Computed values

According to r2SCAN+D3(BJ), the (11-20) surface of zirconium tantalum niobium nitride ZrTa2NbN4 in P-6m2 (7.5 Å slab) has a surface energy of 3.13 J m⁻².
At the r²SCAN level, the (110) surface of VNi2Al intermetallic in P4/mmm (7.5 Å slab) (remark: doubtful: it includes the strain energy of another functional's geometry) shows a surface energy of 2.17 J m⁻².
At the vdW-DF-C09 level, the (10-10) surface of aluminum carbide Al2C in P63/mmc (13.5 Å slab) shows a surface energy of 1.58 J m⁻².
According to PBEsol, the (100) surface of ordered Cd0.2Zn0.8S in Imm2 (3.8 Å slab) has a surface energy of 0.41 J m⁻².
According to PBEsol, the (001) surface of PtGaS in P21 (8.4 Å film) has a surface energy of 0.75 J m⁻².
According to r²SCAN, the (110) surface of Sc5Pd4Zn intermetallic in P4/mmm (4.6 Å slab) has a surface energy of 1.29 J m⁻².
At the PBEsol level, the (010) surface of CaAu3Sn3 in P21/m (9.4 Å film) shows a surface energy of 0.71 J m⁻².
According to vdW-DF-C09, the (100) surface of ordered Mg0.75Zn0.25O in Imm2 (8.7 Å slab) (remark: doubtful: it includes the strain energy of another functional's geometry) has a surface energy of 1.49 J m⁻².
According to LDA, the (110) surface of Ni5As in C2/m (4.1 Å film) (remark: doubtful: it includes the strain energy of another functional's geometry) has a surface energy of 2.14 J m⁻².
At the LDA level, the (001) surface of AuAl intermetallic in P4/nmm (5.3 Å slab) (remark: doubtful: it includes the strain energy of another functional's geometry) shows a surface energy of 1.01 J m⁻².
According to r²SCAN, the (010) surface of LaCO in C2/m (5.9 Å slab) has a surface energy of 0.92 J m⁻².
According to AM05, the (110) surface of Ti3In intermetallic in Fm-3m (9.3 Å slab) (remark: doubtful: it includes the strain energy of another functional's geometry) has a surface energy of 1.60 J m⁻².
At the HSE06 level, the (110) surface of NbV2Mo intermetallic in P4/mmm (4.3 Å slab) (remark: doubtful: it includes the strain energy of another functional's geometry) shows a surface energy of 2.68 J m⁻².
At the SevenNet-l3i5 (machine-learned potential) level, the (110) surface of Mg4MnPd5 intermetallic in P4/mmm (4.3 Å slab) (remark: not the ground state) shows a surface energy of 1.03 J m⁻².
At the HSE06 level, the (101) surface of Ta5Mn4Rh intermetallic in P4/mmm (11.8 Å slab) (remark: doubtful: it includes the strain energy of another functional's geometry) shows a surface energy of 2.00 J m⁻².
According to HSE06, the (110) surface of Sc4NbCo5 intermetallic in P4/mmm (8.7 Å slab) (remark: doubtful: it includes the strain energy of another functional's geometry) has a surface energy of 1.92 J m⁻².
At the PBEsol level, the (110) surface of chalcopyrite BeGeAs2 (15.3 Å slab) shows a surface energy of 0.95 J m⁻².
At the PBEsol level, the (110) surface of Sc2HfIn3 intermetallic in P4/mmm (8.9 Å slab) shows a surface energy of 1.21 J m⁻².
According to PBEsol, the (311) surface of Mn3Pt intermetallic in Pm-3m (4.3 Å slab) (remark: doubtful) has a surface energy of 2.53 J m⁻².
According to r2SCAN+rVV10, the (100) surface of Bi2Se2Te in Immm (10.6 Å slab) has a surface energy of 0.55 J m⁻².
According to r2SCAN+SOC, the (100) surface of RhPt3 in I4/mmm (9.7 Å film) (remark: doubtful: it includes the strain energy of another functional's geometry) has a surface energy of 2.20 J m⁻².
According to vdW-DF-C09, the (010) surface of KCNS in Pbcm (6.6 Å film) (remark: doubtful: it includes the strain energy of another functional's geometry) has a surface energy of 0.35 J m⁻².
According to r²SCAN, the (110) surface of Mg3Y2 intermetallic in P4/mmm (10.5 Å slab) has a surface energy of 0.96 J m⁻².
According to WC, the (101) surface of AgCu4 intermetallic in P4/nmm (10.7 Å slab) (remark: doubtful: it includes the strain energy of another functional's geometry) has a surface energy of 1.62 J m⁻².